{"formula": "C-type yttrium oxide", "case": "Li atom occupying an Y lattice site, Wyckoff 8a site, 6-fold coordinated by O, mean neighbour distance 2.28 Å", "xc": "DD-RSH-CAM", "emission width at 300 K (electron capture at charge -1) [eV]": 0.72}
{"formula": "the gas-phase dissociative electron attachment e⁻ + InBr → In⁻ + Br", "xc": "r2SCAN-D4//ωB97X-D3(BJ)", "remark": "not checked against measurements; an atom's spin-orbit lowering may be too small", "thermochemical threshold energy at 0 K [eV]": 3.49}
{"formula": "ruthenium (Ru)", "sg": "P6_3/mmc", "case": "free-standing 1.07 nm thick (0001) film, slab of 5 atomic layers, ordered N adlayer (7.9 atoms/nm²) on the top surface", "xc": "r²SCAN", "remark": "not checked against measurements", "adsorption energy per N atom (against ½ N2, negative if bound, without zero-point energy) [eV]": -0.73}
{"formula": "W (110), bare", "case": "reaction HfI4 → HfI4* (between the inhibitors) at a full inhibitor layer of (dimethylamino)trimethylsilane (bound by SiMe3(NMe2) → SiC5H14N* + ½ H2; 2.0 per nm²), at a gas pressure of 10 Pa, in a 1.48 nm² simulation cell", "xc": "transition-state theory on optB88-vdW//r2SCAN+rVV10", "remark": "not checked against measurements; from a constrained structure, not a true saddle; other bonds change too; the inhibitors move aside, over an unknown barrier; the top may be a constrained point on the way into the layer; with estimated vibrations", "log10 of the net rate per site in s⁻¹, ignoring competing reactions (150 °C)": 3.4, "log10 of the net rate per site in s⁻¹, ignoring competing reactions (250 °C)": 2.7, "log10 of the net rate per site in s⁻¹, ignoring competing reactions (350 °C)": 2.1}
{"formula": "the reaction SiI2OC(CH3)(CHC(CH3)(O))* → acac* + SiI2* on Co/Si-terminated CoSi(100)", "case": "acac: acetylacetonate", "xc": "RPBE//rev-vdW-DF2", "remark": "an adsorbate has partly split; the barrier may be too low, as DFT didn't follow the whole path", "activation barrier from the adsorbed reactant [eV]": 0.59}
{"formula": "bare GaAs(111)A-(2×2)", "case": "neutral Zn atom on Ga's site, surface supercell of 1.66 nm²", "xc": "HSE06-D3(BJ)//r2SCAN+rVV10", "remark": "r2SCAN+rVV10 missed its lab check; a carrier lies partly on the slab's underside; its electronic state is in doubt", "segregation energy from the fifth atomic layer to the top atomic layer (negative if favourable) [eV]": -0.31, "segregation energy from the fifth atomic layer to the third atomic layer (negative if favourable) [eV]": -0.11}
{"formula": "amorphous SiO2 slab bearing 4.1 OH per square nanometer of surface", "case": "band of the antisymmetric C-H stretch of CH3 bonded to C (4 modes per cell) at the reacting site after the step O-H* + O-Hf(NEtMe)3* → (O)2Hf(NEtMe)2* + HNEtMe (earlier: Hf(NEtMe)4 binds at O-H and loses NEtMe as HNEtMe), simulation cell of 1.5 nm²", "xc": "r2SCAN+rVV10", "remark": "not checked against measurements; one small patch, and a learned potential made the glass; the product may have lower forms", "infrared intensity (per cell, field normal to the surface) [km/mol]": 33}
{"formula": "[Hf(C2H5NO2)(OH)2(H2O)3]²⁺ complex in water", "case": "distorted pentagonal bipyramidal, singlet, ligand bound by 2 carboxyl O, protonated at amine N; ligand, in any protonation state: glycinate", "xc": "ωB97M-V/SMD//B3LYP-D4 with no outer waters", "intrinsic atomic orbital charge on Hf [e]": 1.73, "intrinsic atomic orbital charge on the glycinate ligand [e]": 0.42, "mean intrinsic atomic orbital charge per hydroxide ligand [e]": -0.40, "mean intrinsic atomic orbital charge per water ligand [e]": 0.22, "intrinsic atomic orbital charge on the most positive H [e]": 0.449}
{"formula": "otherwise H-covered Ge(001)-2×1", "case": "reaction BH3(g) → BH2* + H* (dissociative adsorption) at the two atoms of one dimer (bare Ge and bare Ge), 2.56 nm² cell", "xc": "r2SCAN+rVV10", "B-Ge distance at the transition state (a bond that the reaction forms) [Å]": 2.04, "H-Ge distance at the transition state (a bond that the reaction forms) [Å]": 1.59, "B-H distance at the transition state (a bond that the reaction breaks) [Å]": 1.85, "lower bound on the transition state's imaginary frequency [cm-1]": 394}
{"formula": "gaseous CrO(OH)", "case": "name: hydroxooxochromium", "xc": "CCSD(T)//ωB97X-D3(BJ)", "remark": "not checked against measurements; spin-contaminated", "adiabatic ionization energy [eV]": 8.66, "vertical electron affinity [eV]": 0.82, "anion vertical detachment energy [eV]": 1.60}
{"formula": "a-InGaZnO (In:Ga:Zn = 1:3:6)", "case": "O atom (neighbours Ga at 1.82 Å (which has 4 O), Zn at 1.98 Å (4 O), Zn at 2.16 Å (4 O), Zn at 2.19 Å (5 O); 2.8 Å from the defect) at an O vacancy holding one H (charge +1; as H on metal; the missing O was bonded to 2 Ga and 2 Zn; nearest metals Ga at 1.9 Å, Zn at 2.1 Å, Zn at 2.5 Å, Ga at 3.0 Å and Zn at 3.1 Å)", "xc": "r2SCAN ΔSCF", "remark": "not checked against measurements; a learned potential made the glass; without the cell's charged background, about 0.2 eV higher per unit of positive charge", "core-level O 1s binding-energy shift (relative to its element's mean in the defect-free film) [eV]": -0.23}
{"formula": "thermal ALD of Rh on Rh(211) from Rh(acac)3, then H2", "case": "doses: 10 Pa for 2 s then 100 Pa for 10 s, with 5 s purges, acac: acetylacetonate", "xc": "a mean-field microkinetic model on rev-vdW-DF2 (worse than guessing on published processes)", "remark": "this model missed its lab check; every site acts as a step edge in the model; the model has no sink for the precursor's carbon, so any that stays limits growth; no sign that the precursor is stable; saturation is unsure, as dense layers rebuild the surface; the precursor may go on decomposing, so the real window may end far lower; the film may be impure", "highest temperature of the ALD window (scanned from 50 to 400 °C) [°C]": 400}
{"formula": "wurtzite GaN with Sc on 41.7% of the cation sites", "case": "(0001) film at +3% biaxial strain, one quasi-random Ga28Sc20N48 cell, lowest unconstrained path found for polarization reversal in 48 formula units", "xc": "r2SCAN+rVV10", "remark": "not checked against measurements", "switching barrier [meV per formula unit]": 50.3}
{"formula": "amorphous In-Ga-O with In:Ga = 1:5", "case": "O atom (bonded to 3 Ga at 1.85 to 2.06 Å), defect-free, melt-quenched sample 2", "xc": "r2SCAN with semicore states", "remark": "such values missed their lab check; a learned potential made the glass", "quadrupole coupling C_Q of ¹⁷O [MHz]": 3.26}
{"formula": "gas-phase dissociative electron attachment e⁻ + Mo(NtBu)F → Mo(NtBu)⁻ + F", "xc": "r2SCAN-D4//ωB97X-D3(BJ)", "remark": "not checked against measurements", "thermochemical threshold energy at 0 K [eV]": 5.65}
{"formula": "Ir(111) surface with a 1/4 ML (2×2) oxygen overlayer in fcc hollow sites", "case": "surface Ir atom (bonded to 9 Ir, and to C and Al of the adsorbate; 1.0 Å below the adsorbate-free surface's top heavy atom) beside reacted AlEt3 (split into C4H10Al (on Ir and O) and C2H5 (on O)), adsorbate coverage of 0.98 per nm²", "xc": "PBEsol ΔSCF on r2SCAN+rVV10 geometries", "remark": "its lab check passed, but had no case like this; other products may be lower", "core-level Ir 4f7/2 binding energy (from the Fermi level, calibrated to one measured line) [eV]": 60.40, "core-level Ir 4f7/2 binding-energy shift (relative to the substrate's own line) [eV]": -0.40}
{"formula": "TiN(111), with a full layer of O in the places of the next N, and H on one O in three versus amorphous HfO2 with 6.7 OH per nm²", "case": "initial uptake of tetrakis(dimethylamido)hafnium after the inhibitor (dimethylamino)trimethylsilane (100 Pa; a full layer wherever it stays), precursor at 10 Pa", "xc": "transition-state theory on rev-vdW-DF2//r2SCAN+rVV10 (no better than guessing on published processes)", "remark": "this method missed its lab check on sticking probabilities; first steps on ideal surfaces, not a film's selectivity; one patch of a glass that a learned potential made; the limits are for a further step that takes 1 s or no time; this approach missed its lab check on selectivity; uptake on HfO2 is rough; uptake on oxidised TiN is rough", "lower limit of log10 of the uptake rate on oxidised TiN over that on HfO2 (150 °C)": 7.3, "lower limit of log10 of the uptake rate on oxidised TiN over that on HfO2 (250 °C)": 8.0, "upper limit of log10 of the uptake rate on oxidised TiN over that on HfO2 (150 °C)": 20.2, "upper limit of log10 of the uptake rate on oxidised TiN over that on HfO2 (250 °C)": 18.4}
{"formula": "zinc-blende SiGe", "sg": "F-43m", "case": "P on Ge's site next to P on Si's site, an ordered alloy, in its lowest form at each charge", "xc": "HSE06", "remark": "not checked against measurements", "relaxation volume (charge +1, Fermi level at the valence band top) [Å³]": -3.3, "relaxation volume (charge +1, Fermi level at the conduction band bottom) [Å³]": -6.1, "slope of the formation energy with tensile biaxial strain in the (001) plane (charge +1, Fermi level at the valence band top) [meV/%]": 23, "slope of the formation energy with tensile strain under uniaxial stress along [110] (charge +1, Fermi level at the valence band top, minimum over orientations) [meV/%]": -26, "slope of the formation energy with tensile strain under uniaxial stress along [110] (charge +1, Fermi level at the valence band top, maximum over orientations) [meV/%]": 48}
{"formula": "MoOCl4 on a free-standing MoS2 monolayer", "case": "molecular adsorption, coverage 0.72 nm⁻²", "xc": "r2SCAN+rVV10", "remark": "the gap nearly closes, so it's sensitive to the cell and method", "deformation energy of the surface [eV]": 0.00, "deformation energy of the adsorbate [eV]": 0.00, "interaction energy of the deformed adsorbate and surface [eV]": -0.54, "nonlocal dispersion term of the adsorption energy [eV]": -0.41, "zero-point energy change on adsorption [eV]": 0.01, "highest harmonic wavenumber of the adsorbate [cm-1]": 1055}
{"formula": "dissociative electron attachment to gas-phase W(O)H2 yielding WH2⁻ + O", "xc": "ωB97M-V//ωB97X-D3(BJ)", "remark": "not checked against measurements", "thermochemical threshold energy at 0 K [eV]": 6.80}
{"formula": "substitutional N at the O site in amorphous InGaZnO4", "case": "O site, original bond lengths 2.02 Å (Ga) and 2.11, 2.16, 2.29 Å (In), Fermi energy at the CBM, relative to ½N2 and ½O2", "xc": "HSE06", "remark": "a learned potential made the glass; not checked against measurements, and a related check on crystals missed; one site in one model; includes a lasting rearrangement of the glass", "formation energy (charge +1) [eV]": 5.86}
{"formula": "the gas-phase reaction WCl5(OMe) → WCl5 + OMe", "xc": "a collision-limit estimate on ωB97M(2)//PBE0-D3(BJ)", "remark": "not checked against measurements; spin-orbit coupling is treated only roughly", "log10 of an upper bound on the high-pressure rate constant in s⁻¹ (200 °C)": -11.8, "log10 of an upper bound on the high-pressure rate constant in s⁻¹ (300 °C)": -6.5, "log10 of an upper bound on the high-pressure rate constant in s⁻¹ (400 °C)": -2.8}
{"formula": "amorphous Ga-Zn-O with Ga:Zn = 1:2", "case": "O atom (bonded to 2 Ga and 2 Zn; 3.55 Å from the defect) at an O vacancy (charge +2; the missing O was bonded to 1 Ga and 3 Zn; nearest metals Ga at 2.1 Å, Zn at 2.2 Å, Zn at 2.4 Å, Zn at 3.1 Å and Zn at 3.1 Å)", "xc": "r²SCAN", "remark": "such values missed their lab check; a learned potential made the glass", "quadrupole coupling C_Q of ¹⁷O [MHz]": -2.11, "field-gradient asymmetry η": 0.52}
{"formula": "ZnO (P63mc) at a doping level of 1.2×10²¹ cm⁻³ (2.78% substitution of Zn by Y)", "case": "neutral dopants on a regular lattice, r2SCAN cell of the dopant-free crystal", "xc": "r²SCAN", "remark": "not checked against measurements", "mean linear lattice strain if the cell were freed [%]": 0.509, "lattice strain along c if the cell were freed [%]": 0.258, "lattice strain perpendicular to c if the cell were freed [%]": 0.634, "linear lattice strain per dopant density [Å³]": 4.33, "calculated change in the band gap from the dopants' lattice strain alone [eV]": -0.018}